Computed values

With HSE, we obtain for interstitial H near the interface of Al2O3 on As-terminated In0.5Ga0.5As(001) (1.3 Å into the In0.5Ga0.5As from interface 2, the lower As-terminated (001) face of In0.5Ga0.5As against Al2O3, bonded to 1 As at charge +1, bonded to 1 As at charge -1) (remark: one site in one model; one charge is only metastable; not converged with the cell's size; a charge may be bound only by the small cell; this method missed its lab check) a thermodynamic charge transition level ε(0/-1) referenced to the In0.5Ga0.5As valence band maximum of 0.59 eV, an energy from the 0/-1 defect transition level up to the In0.5Ga0.5As CBM of -0.07 eV, a defect level (0/-1) above E_V of a-Al2O3 of 4.17 eV and a depth of the (0/-1) defect level below the conduction band edge of amorphous Al2O3 of 1.26 eV.